DFT results

Ga2BAs2Sb in P3m1 was studied in r2SCAN, where its shear modulus (Hill average) equals 49.19 GPa, its Young's modulus (Hill average) equals 121.3 GPa, its elastic constant C11 equals 140.3 GPa, its elastic constant C12 equals 45.98 GPa, its elastic constant C13 equals 29.15 GPa and its elastic constant C33 equals 194.9 GPa.
Within SevenNet-l3i5 (machine-learned potential), NaRuBi2O6 in R3 is found to have a shear modulus (Hill average) of 27.41 GPa, a Young's modulus (Hill average) of 71.69 GPa, an elastic constant C11 of 125.1 GPa, an elastic constant C12 of 76.44 GPa, an elastic constant C13 of 33.97 GPa and an elastic constant C33 of 68.62 GPa.
Sc2MnC2 in C2/m was studied in PET-OMat-S (machine-learned potential), where its shear modulus (Hill average) equals 69.86 GPa, its Young's modulus (Hill average) equals 178.3 GPa, its Poisson's ratio (Hill average) equals 0.276, its longitudinal speed of sound in a polycrystal equals 7.288 km/s, its transverse speed of sound in a polycrystal equals 4.053 km/s and its elastic Debye temperature equals 568.8 K.
Within MACE-MPA-0 (machine-learned potential), Ti3CoPt2Si3 in P3m1 is found to have a shear modulus (Hill average) of 24.23 GPa, a Young's modulus (Hill average) of 68.49 GPa, an elastic constant C11 of 190.2 GPa, an elastic constant C12 of 116.3 GPa, an elastic constant C13 of 107.8 GPa and an elastic constant C33 of 152.1 GPa.
BaCoNi3O8 in R-3m (on the lattice of CaCoNi3O8) was studied in CHGNet 0.3.0 (machine-learned potential), where its shear modulus (Hill average) equals 19.92 GPa, its Young's modulus (Hill average) equals 57.43 GPa, its elastic constant C11 equals 226.0 GPa, its elastic constant C12 equals 132.2 GPa, its elastic constant C13 equals 139.0 GPa and its elastic constant C33 equals 200.9 GPa.
Hf2Cr2AlC3 in P6_3/mmc was studied in MACE-MPA-0 (machine-learned potential), where its shear modulus (Hill average) equals 124.1 GPa, its Young's modulus (Hill average) equals 303.2 GPa, its elastic constant C11 equals 397.8 GPa, its elastic constant C12 equals 119.8 GPa, its elastic constant C13 equals 117.7 GPa and its elastic constant C33 equals 207.3 GPa.
Within PBEsol, Hg3Zn2S5 in I-4m2 is found to have a shear modulus (Hill average) of 21.40 GPa, a Young's modulus (Hill average) of 58.04 GPa, an elastic constant C11 of 101.2 GPa, an elastic constant C12 of 39.43 GPa and an elastic constant C13 of 59.56 GPa.
Within SevenNet-0 (machine-learned potential), Mg4HgO5 in C2/m is found to have a shear modulus (Hill average) of 48.30 GPa, a Young's modulus (Hill average) of 129.9 GPa, a Poisson's ratio (Hill average) of 0.345, a longitudinal speed of sound in a polycrystal of 5.939 km/s, a transverse speed of sound in a polycrystal of 2.887 km/s and an elastic Debye temperature of 436.6 K.
Within MACE-MPA-0 (machine-learned potential), CoNi12Ga3 in P4/mmm is found to have a shear modulus (Hill average) of 83.40 GPa, a Young's modulus (Hill average) of 217.2 GPa, an elastic constant C11 of 247.9 GPa, an elastic constant C12 of 149.5 GPa, an elastic constant C13 of 149.5 GPa and an elastic constant C33 of 250.9 GPa.
Within EAM (force field), Co7Au in Fm-3m (keeping the Co7Cu lattice) is found to have a shear modulus (Hill average) of 65.98 GPa, a Young's modulus (Hill average) of 180.1 GPa, an elastic constant C11 of 262.8 GPa, an elastic constant C12 of 202.4 GPa, an elastic constant C44 of 110.6 GPa and a Poisson's ratio (Hill average) of 0.365.
COS in R3m was studied in PBEsol+D3(BJ), where its shear modulus (Hill average) equals 3.79 GPa, its Young's modulus (Hill average) equals 9.59 GPa, its elastic constant C11 equals 10.33 GPa, its elastic constant C12 equals 4.58 GPa and its elastic constant C13 equals 0.52 GPa.
Within PET-MAD-S 1.6 (machine-learned potential), NaRa2ReO6 in Fm-3m is found to have a shear modulus (Hill average) of 51.34 GPa, a Young's modulus (Hill average) of 117.9 GPa, an elastic constant C11 of 133.4 GPa, an elastic constant C12 of 16.98 GPa, an elastic constant C44 of 47.21 GPa and a Poisson's ratio (Hill average) of 0.148.